Calculated properties

| Formula | Space group | System | Functional | Result | experiment |
|---|---|---|---|---|---|
| YMoC2 | Pnma | - | DFT-r2SCAN | bulk modulus 205 GPa | - |
| In$_{2}$Te$_{2}$S | Imm2 | - | r2SCAN+rVV10 | shear modulus 14 GPa; Young's modulus 36 GPa | - |
| rock-salt KCl | Fm-3m | - | DFT-HSE06 | computed band gap 6.50 eV | band gap = 8.5 eV (NaCl structure, approximate value) |
| Sc$_{4}$TiNi$_{5}$ | Cmmm | - | DFT-r2SCAN | volume 15.2 Å³/atom | - |
| HfP$_{2}$S$_{6}$ | Fdd2 | - | DFT-HSE06 | computed band gap 3.34 eV | - |
| Ge3Se4 | C2/m | - | r2SCAN+rVV10 | formation energy -0.16 eV/atom | - |
| Co8N | Fm-3m | - | DFT-r2SCAN | shear modulus 100 GPa; Young's modulus 261 GPa | - |
| RbZnCl$_{3}$ | Cmc2$_{1}$ | - | r2SCAN+rVV10 | net magnetic moment 0.00 μB/atom | - |
| LiAsTeO6 | R3 | - | DFT-HSE06 | computed least direct gap 3.15 eV; computed band gap with spin-orbit coupling 3.12 eV | - |
| LaZrTa$_{3}$O$_{11}$ | C2 | - | DFT-r2SCAN | bulk modulus 173 GPa | - |
| cubic perovskite BaMoO$_{3}$ | Pm-3m | - | DFT-r2SCAN | volume 13.3 Å³/atom | - |
| Y3Ni2Zn9 | Immm | - | DFT-r2SCAN | formation energy -0.37 eV/atom | - |
| Fe$_{3}$(SO$_{4}$)$_{4}$·2H$_{2}$O | P2$_{1}$/c | - | r2SCAN+U | largest atomic moment 4.05 μB; magnetisation 0.00 T; lead of parallel spins over the best other order -11 meV per magnetic atom | - |
| La5Cu6 | Cmmm | - | DFT-r2SCAN | shear modulus 11 GPa; Young's modulus 31 GPa | - |
| Dy$_{3}$CrS$_{6}$ | Pnnm | - | DFT-HSE06 | volume 19.8 Å³/atom | - |
| Pb4SeS3 | R-3m | - | r2SCAN+rVV10 | volume 27.0 Å³/atom | - |
| Mn$_{3}$Co$_{4}$Ge | R-3m | - | DFT-r2SCAN | net magnetic moment 1.63 μB/atom | - |
| Sc3Al5O12 | Ia-3d | - | evGW0 | computed band gap 7.54 eV | - |
| Ca(SH)$_{2}$ | P-3m1 | - | DFT-HSE06 | computed least direct gap 5.06 eV | - |
| Sc2(SeO3)2(SeO4) | P21/c | - | DFT-HSE06 | computed band gap 5.68 eV | - |
| CeFe₄B₄ | P4₂/n | - | DFT-r2SCAN | density 7.10 g/cm³; energy above competing phases 58 meV/atom; cohesive energy 5.58 eV/atom; states at Fermi level 0.88 per eV per atom | - |
| Ti$_{2}$VO$_{4}$ | Imma | - | HSEsol | largest atomic moment 2.06 μB; magnetisation 0.00 T | - |
| Li2AgF4 | C2/c | u: 8.1, double counting: following, bands: r2scan, kelvin: 600 | r2SCAN+DMFT at 600 K with U = 8.1 eV, paramagnetic | paramagnet's gap by DMFT 4.4 eV; paramagnet's largest lasting local moment along one axis by DMFT 0.88 μB; largest instantaneous local moment along one axis by DMFT 0.95 μB | - |
| η-Mn3N2 | I4/mmm | (112) surface | DFT-r2SCAN | work function 3.85 eV | - |